At the LDA on PBEsol geometries level, randomly placed I atoms on Rh sites in Rh (space group Fm-3m) (2.9 per 100 lattice sites) shows a DOS at EF of 1.2 states/(eV atom).